{"formula": "pair of neutral Mn and Ru atoms in vacuum", "case": "lowest electronic state found, classical scattering by the repulsive part of the potential, by centre-of-mass energy", "xc": "scalar-relativistic ωB97M-V", "remark": "not checked against measurements", "momentum-transfer cross section (at 100 eV) [Å²]": 3.59, "momentum-transfer cross section (at 300 eV) [Å²]": 2.35, "momentum-transfer cross section (at 1000 eV) [Å²]": 1.36, "momentum-transfer cross section (at 3000 eV) [Å²]": 0.719}
{"formula": "CCHC(C)CHO(a) → CCHC(C)CO(a) + H(a) on the Ru(10-11) facet", "xc": "rev-vdW-DF2", "remark": "not checked against measurements", "reaction energy (each species adsorbed separately) [eV]": 0.07}
{"formula": "pair of neutral Mn and Hf atoms in vacuum", "case": "lowest electronic state found, relative to the separate atoms", "xc": "scalar-relativistic MP2", "remark": "not checked against measurements; lacks spin-orbit coupling, which matters here; less sure, as one determinant describes the pair poorly", "interaction energy (1.8 Å apart) [eV]": 0.280}
{"formula": "Al_3 on hydroxylated α-Al2O3(0001) (15.3 bridging OH nm⁻²)", "xc": "r2SCAN+rVV10", "remark": "this method missed its lab check; reactions weren't searched for, so a lower one may exist", "energy of a form that breaks surface bonds, relative to the lowest intact form [eV]": -1.99}
{"formula": "dissociative electron attachment to gas-phase InHCl yielding InH⁻ + Cl", "xc": "ωB97M-V//ωB97X-D3(BJ)", "remark": "not checked against measurements", "thermochemical threshold energy at 0 K [eV]": 2.45}
{"formula": "gas-phase reaction Sn(vinyl)4 → Sn(vinyl)3 + vinyl", "xc": "PBE0-D3(BJ)", "remark": "not checked against measurements", "bond dissociation enthalpy at 298 K [kJ/mol]": 306.3, "reaction entropy at 298 K and 1 bar [J/(mol K)]": 173}
{"formula": "a-InGaZnO (In:Ga:Zn = 1:3:6)", "case": "O atom (bonded to 1 Ga and 3 Zn; 3.94 Å from the defect) at interstitial H (charge -1; as a hydroxyl; nearest metals Zn at 2.4 Å, Zn at 2.5 Å, Zn at 2.6 Å, Ga at 2.6 Å and Zn at 3.0 Å)", "xc": "HSE06 on r2SCAN geometries", "remark": "such values missed their lab check; a learned potential made the glass; metals trap two of the electrons, and in HSE06 such forms are almost never as stable as charge +1; includes a lasting rearrangement of the glass", "quadrupole coupling C_Q of ¹⁷O [MHz]": 1.71}
{"formula": "a-InGaZnO4", "case": "Zn atom (bonded to 4 O; 3.92 Å from the defect) at interstitial H (charge +1; as a hydroxyl; nearest metals Zn at 2.3 Å, Zn at 2.3 Å, Zn at 2.5 Å, In at 2.6 Å and Ga at 2.9 Å)", "xc": "r2SCAN", "remark": "such values missed their lab check; a learned potential made the glass", "quadrupole coupling C_Q of ⁶⁷Zn [MHz]": 23.8, "field-gradient asymmetry η": 0.85}
{"formula": "gaseous Ru(dmae)3", "case": "dmae: 2-dimethylaminoethoxo", "xc": "PBE0-D3(BJ)", "dipole moment [D]": 3.25, "HOMO energy [eV]": -4.50, "theoretical HOMO-LUMO gap [eV]": 3.82, "zero-point energy [kJ/mol]": 1153.6, "standard entropy at 298 K [J/(mol K)]": 619, "harmonic wavenumber of the strongest infrared band [cm-1]": 2917}
{"formula": "Pt(111) at a terrace loading of 0.9 Cl/nm²", "case": "etch step *PtCl2 + *Cl → PtCl3(g) (the Pt is an adatom, and takes Cl from the terrace), 1.07 nm² cell", "xc": "r2SCAN+rVV10", "remark": "not checked against measurements; its electronic state is in doubt; the open-shell product is less sure", "reaction energy (to the separated products) [eV]": 4.45, "desorption energy of the gaseous product [eV]": 4.33}
{"formula": "O vacancy in amorphous In–Zn–O with a cation ratio In:Zn of 1:3", "case": "153-atom sample no. 7", "xc": "HSE06 + transition-state theory with r2SCAN prefactors", "remark": "a learned potential made the glass; not checked against measurements; corrected for the glass's own relaxation", "log10 of the defect's diffusivity in cm²/s (at 400 °C, Fermi level at the conduction band minimum, with trapping at charge 0)": -11.1}
{"formula": "PtAl2", "sg": "Fm-3m", "case": "chlorine at an interstitial site, most stable site, Cl next to 3 Pt and 4 Al, host Al displaced off the lattice sites", "xc": "r2SCAN", "remark": "rough, from a coarse k-mesh", "relaxation volume [Å³]": 14.7}
{"formula": "Si(CH3)4 + SiH2Cl2 → SiCl(CH3)3 + SiH2ClCH3 (gas-phase ligand exchange)", "xc": "PW6B95-D3(BJ)//ωB97X-D3(BJ)", "remark": "not checked against measurements", "reaction enthalpy at 298 K [kJ/mol]": -26.8}
{"formula": "low-quartz SiO2 (0001) surface covered with geminal silanols at 9.7 OH groups per nm²", "case": "etch step (*O)2SiF2 + COF2(g) → (*O)SiF3 + *OCOF (COF2 breaking the Si-O back bond), 1.44 nm² cell", "xc": "HSE06-D3(BJ)//r2SCAN+rVV10 with a ωB97M-V cluster correction", "remark": "r2SCAN+rVV10 missed its lab check on barriers", "activation barrier (from the adsorbed state) [eV]": 2.75, "transition-state energy (relative to the separated reactants) [eV]": 2.39, "reverse barrier [eV]": 1.64, "overall barrier (largest rise from any state to a later one) [eV]": 2.75}
{"formula": "reaction RuO4* → RuO3* + O* on Al-terminated RuAl(100) precovered with 16.7 O per nm²", "case": "1.07 nm² cell", "xc": "harmonic transition-state theory on optB88-vdW//rev-vdW-DF2", "remark": "the same calculation in rev-vdW-DF2 missed its lab check on clean surfaces' barriers; the surface itself rearranges; the layer rearranges into a lower form than its reference; an adsorbed state may be short-lived; the layer has a lower arrangement that the search missed; may be too fast, as any rise to the separated fragments isn't counted; a reactant or product has no intact minimum", "log10 of the backward rate constant in s⁻¹ (300 °C, per site at unit coverages)": -7.6}
{"formula": "a-InGaZnO (In:Ga:Zn = 4:2:3)", "case": "O atom (bonded to 3 In and 1 Ga at 1.87 to 2.22 Å), defect-free, quenched sample 3", "xc": "HSE06 on r2SCAN geometries", "remark": "such values missed their lab check; a learned potential made the glass", "quadrupole coupling C_Q of ¹⁷O [MHz]": -2.07}
{"formula": "coincidence interface of Al(111) with Al-terminated α-Al2O3(0001)", "case": "matched at 3:1 surface cells, rotated by 30°, Al2O3 strained by 2.8% and 2.8%", "xc": "PBEsol", "remark": "the same calculation in r2SCAN missed its lab check; an idealized interface", "work of adhesion [J/m²]": 0.96, "work of separation (each face keeping its interfacial atoms) [J/m²]": 1.56}
{"formula": "a-InGaZnO (In:Ga:Zn = 2:2:1)", "case": "In atom (bonded to 4 O at 2.06 to 2.16 Å), defect-free, quenched sample 2", "xc": "LAK on r2SCAN geometries", "remark": "such values missed their lab check, which had only other elements; a learned potential made the glass", "quadrupole coupling C_Q of ¹¹⁵In [MHz]": -291}
{"formula": "Cl_O defect in a-In-Ga-Zn-O with a cation ratio of In:Ga:Zn = 1:2:1", "case": "at an O site originally bonded to Ga at 1.84 Å, Ga at 1.87 Å, Zn at 2.33 Å, Fermi level at the conduction band minimum, against ½Cl2 and ½O2", "xc": "DD-PBE0", "remark": "a learned potential made the glass; not checked against measurements; one site in one model", "formation energy (charge +1) [eV]": 1.59, "formation energy (charge -1) [eV]": 2.47}
{"formula": "amorphous oxide of In and Ga in the atomic ratio 1:2", "case": "O atom (bonded to 2 In and 1 Ga; 2.87 Å from the defect) at interstitial H (charge -1; as H on metal; nearest metals In at 1.8 Å, Ga at 1.9 Å, Ga at 3.2 Å, In at 3.3 Å and Ga at 3.7 Å)", "xc": "r2SCAN", "remark": "such values missed their lab check; a learned potential made the glass; usually not the lowest form at this charge", "quadrupole coupling C_Q of ¹⁷O [MHz]": 5.18, "field-gradient asymmetry η": 0.87}
{"formula": "gas-phase reaction ZnMe(NEt2) → ZnMe(NHEt) + C2H4", "xc": "transition-state theory on PBE0-D3(BJ)", "remark": "not checked against measurements", "log10 of the high-pressure rate constant in s⁻¹ (200 °C)": -15.1, "log10 of the high-pressure rate constant in s⁻¹ (300 °C)": -10.0, "log10 of the high-pressure rate constant in s⁻¹ (400 °C)": -6.5}
{"formula": "bare TiN(100)", "case": "MoOCl4 adsorbed on a full inhibitor layer of ethanol (bound by EtOH → C2H5O* + ½ H2; 6.7 per nm²), 1.78 nm² cell", "xc": "transition-state theory on r2SCAN+rVV10", "remark": "not checked against measurements; each molecule is taken to wait as the bound ion; the adsorbed precursor is ionized, so this holds only at about one per cell; with estimated vibrations", "Arrhenius activation energy of molecular desorption (400 °C) [eV]": 1.63, "log10 of the prefactor of molecular desorption in s⁻¹ (400 °C)": 16.6, "log10 of the rate constant of molecular desorption in s⁻¹ (250 °C)": 0.8, "log10 of the rate constant of molecular desorption in s⁻¹ (400 °C)": 4.4, "log10 of the rate constant of molecular desorption in s⁻¹ (550 °C)": 6.6}
{"formula": "polar orthorhombic (Pca21) ZrO2 with Y on 6.25% of the cation sites and compensating vacancies on 1.56% of the O sites", "case": "(001) film at 0% biaxial strain, one quasi-random Zr30Y2O63 cell, lowest unconstrained path found for polarization reversal in 32 formula units", "xc": "HSE06 on r2SCAN+rVV10 geometries", "theoretical band gap (at the transition state) [eV]": 5.2}
{"formula": "reaction Ni(acac)2(g) + SiH2Cl2(g) → NiSi(s) + 3 C2H2(g) + 4 CO(g) + 4 H2(g) + 2 HCl(g)", "case": "acac: acetylacetonate", "xc": "optB88-vdW//rev-vdW-DF2", "remark": "this method missed its lab check, putting depositions too far uphill", "electronic reaction energy [eV]": 13.64, "reaction free energy with each gas at 1 bar (200 °C) [eV]": 4.60, "reaction free energy with each gas at 1 bar (300 °C) [eV]": 3.01, "reaction free energy with each gas at 1 bar (400 °C) [eV]": 1.42}
{"formula": "Rh", "case": "vanadium substitutional next to a monovacancy, in the lowest form on its migration path", "xc": "PBEsol", "remark": "a rival form or path lies close; this method missed its lab check", "lowest principal value of the elastic dipole (positive if it expands the crystal) [eV]": -10.7, "middle principal value of the elastic dipole (positive if it expands the crystal) [eV]": -10.7, "highest principal value of the elastic dipole (positive if it expands the crystal) [eV]": -10.0}
{"formula": "amorphous In-Ga oxide (In:Ga = 1:5)", "case": "In atom (with a share of the trapped electrons; neighbours O at 2.09, 2.12 and 2.19 Å; nearest metal Ga at 2.48 Å; 2.64 Å from the defect) at interstitial H (charge -1; as a hydroxyl; nearest metals Ga at 2.3 Å, Ga at 2.4 Å, In at 2.6 Å, Ga at 2.8 Å and Ga at 3.0 Å)", "xc": "HSE06 on r2SCAN geometries", "remark": "such values missed their lab check, which had only other elements; a learned potential made the glass; metals trap two of the electrons, and in HSE06 such forms are almost never as stable as charge +1", "quadrupole coupling C_Q of ¹¹⁵In [MHz]": -424, "field-gradient asymmetry η": 0.83}
{"formula": "bond cleavage in Mo(NH)(PF3)3* yielding MoN(PF3)3* and H* on the Mo/N-terminated (001) facet of β-phase Mo2N", "xc": "r2SCAN+rVV10//rev-vdW-DF2", "remark": "this method puts whole depositions too far uphill; the program warned about an electronic state", "reaction energy (each species adsorbed separately) [eV]": 0.34}
{"formula": "gaseous PdCp(allyl)", "case": "name: (allyl)(cyclopentadienyl)palladium", "xc": "ωB97M-V//ωB97X-D3(BJ)", "change in the cation's energy on relaxing from the neutral's geometry [eV]": -0.27}
{"formula": "an O vacancy in amorphous In-Ga-Zn oxide (In:Ga:Zn = 1:3:2)", "case": "mean over 3 sites with 1 In + 1 Ga + 1 Zn around the O site, Fermi level at the conduction band minimum, against ½O2", "xc": "HSE06", "remark": "a learned potential made the glass; not checked against measurements", "formation energy (charge 0) [eV]": 3.54}
{"formula": "Si", "case": "carbon-oxygen pair (C_{i}–O_{i}), charge +1, spin 1/2, about Cs symmetry, nucleus: Si with 1 O at 1.77 Å, 1 C at 1.82 Å and 3 Si at 2.32 to 2.59 Å, 1.82 Å from the atom with the most spin, mean of 2 alike", "xc": "PBEsol on HSE06 geometries", "remark": "sensitive to the k-mesh; rough, as it's sensitive to the k-mesh; the isotropic part lacks core polarization", "isotropic ²⁹Si hyperfine coupling a [MHz]": 11.5, "axial ²⁹Si hyperfine coupling b (A∥ = a + 2b) [MHz]": -0.24}
{"formula": "a-InGaZnO (In:Ga:Zn = 3:1:2)", "case": "O atom (bonded to 3 In and 1 Zn at 2.12 to 2.24 Å), defect-free, quenched sample 7", "xc": "r2SCAN", "remark": "such values missed their lab check; a learned potential made the glass", "quadrupole coupling C_Q of ¹⁷O [MHz]": -3.02, "field-gradient asymmetry η": 0.59}
{"formula": "LaIrSi", "sg": "P213", "case": "r2SCAN structure", "xc": "PBEsol", "mean Fermi velocity [×10⁵ m/s]": 4.01}